Calculations on a neutral Cu vacancy (site 1 of 2) in SrNiCu2 [R3m, #160] (calculated in a cell of 32 atoms) with PBEsol yield a density of states within about 0.4 eV of the Fermi energy of 0.541 states/eV per atom.
With r²SCAN, we obtain for a neutral Ti vacancy (site 3 of 3) in TiWCN [P3] (36-atom cell) a density of states within about 0.4 eV of the Fermi energy of 0.371 states/eV per atom.
With r²SCAN+rVV10, we obtain for the (001) surface of CoPt2 [I41/amd] (22.9 Å film) a net spin moment of 0.9 μB per atom.
With r²SCAN, we obtain for the (100) surface of LiCdPSe4 [I-4] (9.3 Å film) a calculated direct gap Eg,dir of 2.322 eV.
With PET-OMat-S (machine-learned potential), we obtain for Hf2Ti3CN4 [I4mm, #107] a minimum optical phonon frequency ω_min at the Γ point (imaginary modes negative) of 103.9 cm-1.
With r²SCAN, we obtain for Ti2NAs [R3m] a volume per atom of 13 Å³/atom.
With PET-OMat-S (machine-learned potential), we obtain for N substituting for Ge (site 2 of 4) in SnGe5 [C2221] (1 in 20) a substitution energy of 1.9 eV.
Calculations on Sr2ScO3F [P4/nmm, #129] with HSE06 yield a volume per atom of 15 Å³/atom.